DFT results

CaNi9Rh3Ge2As5 (Pm, monoclinic); r²SCAN; theoretical density 8.19 g/cm³; decomposition energy ΔE_d (compound minus competing phases) 44 meV/atom; crystal binding energy relative to isolated atoms 4.54 eV per atom; density of states at the Fermi energy 0.56 per eV per atom